Simulation summary

Formula; Space group; measured; Method; Remark; E_f [eV per atom]
Cs2MnCl4Br2; I4/mmm; -; HSE06; -; -1.49
Al1 C4 Hf2 Ti1; Pmmm; -; HSE06; doubtful: it includes the strain energy of another functional's geometry; -0.52
selenium dioxide (SeO2); Ama2; SeO2 (P42/mbc): formation enthalpy = -0.795 eV/atom (298 K); HSE06; doubtful: it includes the strain energy of another functional's geometry; -0.59
As3 Nb3 P1 Sb2 Ta3; C2; -; HSE06; -; -0.59
Si3N; P6322; -; TM; -; 0.58
ordered Zr0.5Ti0.5AgSi2; P4mm; -; r2SCAN; -; -0.27
ordered Ga0.5Al0.5N; R3m; -; LDA; -; -1.18
C3 Cr1 Si1 Ti1; P3m1; -; HSE06; -; 0.12
Al1 Mo1 O4; Cmmm; -; MS0; -; -2.51
C4 Ti1 W3; P-6m2; -; r2SCAN; -; -0.25
ordered ZrTe0.75Se1.25; Cm; -; optB88-vdW; doubtful: it includes the strain energy of another functional's geometry; -1.21
ZrAgCu; P-6m2; -; MS-PBEl; -; -0.13
ordered Na0.5K0.5Se0.5S0.5; P3m1; -; PBEsol; -; -0.81
In5GaNP4As; R3; -; r2SCAN; -; -0.31
NaLi2AgSr2S4; Cm; -; r2SCAN+rVV10; doubtful: it includes the strain energy of another functional's geometry; -1.66
Ca2 La2 Ru1; P4/mmm; -; r2SCAN+rVV10; -; -0.11
ordered Mg0.25Cd0.5Zn0.25O; Imma; -; PBEsol; -; -1.52
In1 Sc1 Se3 Zn1; Cmcm; -; HSE06; -; -1.15
Pt2 Ta5 Zr1; P-4m2; -; LAK; -; -0.48
cubic Ca2Sn; Fm-3m; -; PBEsol; -; -0.64
In2 N1 Ni6; Fm-3m; -; HSE06; -; -0.11
Ga1 Sb1 Sn1; P-3m1; -; HSE06; -; -0.09
Au1 Cu1 Pd1 Sn2; P3m1; -; HSE06; -; -0.28
BeCdGe2P4; I-4; -; LDA; doubtful: it includes the strain energy of another functional's geometry; -0.15